Simulation summary

B2 TiCo was studied in AM05, where its net spin moment equals 0.00 μB per atom.